compound; case; theory; remark; E_V-referenced ε(+2/+1) of bixbyite In2O3 [eV]
near-interface oxygen interstitial in a-Al2O3/bixbyite-In2O3(001); 2.7 Å into amorphous Al2O3 from interface 2, bonded to 1 Al + 1 In + 1 O at charge +2 and to 2 Al + 2 In at charge -2; r²SCAN; "one site in one model; a metastable level in HSE06; the glass itself may hold the carrier; not converged with the cell's size; its depth differs with its charge; the same calculation in HSE06 missed its lab check"; 0.60